Calculated properties

Co2FeAl in Cmmm, no. 65 / LDA (remark: doubtful: it includes the strain energy of another functional's geometry) / relative energy vs. the Cmmm ordering with 50% heteroatomic pairs -5.119 meV per atom